Simulation summary

compound & space group & case & functional & remark & result \\
\hline
TiIrCuAl & F-43m & - & LDA & - & DOS within ~0.2 eV of E$_{F}$ 0.845 states/eV per atom; Fermi-surface average of v$_{F}$ 2.702 10⁵ m/s \\
ReGe & P213 & on the lattice of ReSi & HSEsol & - & DOS within ~0.2 eV of E$_{F}$ 0.456 states/eV per atom \\
ScMo$_{5}$ & C2/m & +1.5% biaxial strain in the (001) plane, other dimensions held & PBEsol & - & DOS within ~0.2 eV of E$_{F}$ 0.689 states/eV per atom; strain energy 11.12 meV/atom; ⟨σ$_{∥}$⟩ (tension positive) 7.193 GPa \\
C11b Cr$_{2}$Al & I4/mmm & +2% uniaxial strain along [100], other dimensions held & SCAN & - & DOS within ~0.2 eV of E$_{F}$ 0.736 states/eV per atom; Fermi-surface average of v$_{F}$ 3.181 10⁵ m/s; strain energy 5.767 meV/atom; longitudinal stress in uniaxial tension (+) or compression (−) 7.218 GPa \\
Mo$_{2}$Cu$_{3}$Ag$_{3}$ & Amm2 & on the lattice of Mo2Ru3Ag3 & r2SCAN+SOC & - & DOS within ~0.2 eV of E$_{F}$ 0.896 states/eV per atom \\
Ta2Co & I4/mcm & -1% biaxial strain in the (110) plane & r2SCAN & doubtful: the average over energy may be far from the value at the Fermi level itself, and can even change the other way & DOS within ~0.2 eV of E$_{F}$ 0.815 states/eV per atom \\
Ru$_{2}$Al$_{3}$ & P$\bar{3}$m1 & - & SCAN & - & DOS within ~0.2 eV of E$_{F}$ 0.334 states/eV per atom \\
AgPtCuAl & Pmmm & - & HSE06 & - & DOS within ~0.2 eV of E$_{F}$ 0.307 states/eV per atom; Fermi-surface average of v$_{F}$ 8.339 10⁵ m/s; Hill shear modulus 41.83 GPa; VRH-averaged elastic modulus E 114.8 GPa; isotropic Poisson ratio (VRH) 0.373; v$_{L}$ (polycrystal) 4.288 km s⁻¹ \\
MoGaAs & P4/nmm & - & LDA & - & DOS within ~0.2 eV of E$_{F}$ 0.171 states/eV per atom \\
InRh$_{2}$NiC & P4/mmm & - & HSE06 & - & DOS within ~0.2 eV of E$_{F}$ 0.269 states/eV per atom; Hill shear modulus 74.07 GPa; VRH-averaged elastic modulus E 200.7 GPa; C$_{11}$ 408.7 GPa; C$_{12}$ 168.2 GPa; C$_{13}$ 153.8 GPa \\
NaZr$_{2}$PTe$_{2}$ & R$\bar{3}$m & - & r2SCAN & - & DOS within ~0.2 eV of E$_{F}$ 0.273 states/eV per atom \\
Sc$_{3}$NiAu$_{2}$ & P4/mmm & - & MGGAC & - & DOS within ~0.2 eV of E$_{F}$ 0.677 states/eV per atom \\
Au$_{2}$AgZn & P4/mmm & - & PBEsol & - & DOS within ~0.2 eV of E$_{F}$ 0.264 states/eV per atom; Fermi-surface average of v$_{F}$ 11.50 10⁵ m/s; Hill shear modulus 24.83 GPa; VRH-averaged elastic modulus E 70.44 GPa; C$_{11}$ 155.4 GPa; C$_{12}$ 132.5 GPa \\
α′-Ag3In & Pm-3m & +5.4% shear strain between [110] and [001] & LDA & - & DOS within ~0.2 eV of E$_{F}$ 0.308 states/eV per atom; Fermi-surface average of v$_{F}$ 11.82 10⁵ m/s; shearing stress 2.074 GPa \\
AgO & P4$_{2}$/mmc & - & SCAN+rVV10 & - & DOS within ~0.2 eV of E$_{F}$ 0.435 states/eV per atom; Fermi-surface average of v$_{F}$ 3.595 10⁵ m/s \\
Ti2Pb & Cmcm & - & PBEsol & - & DOS within ~0.2 eV of E$_{F}$ 1.172 states/eV per atom \\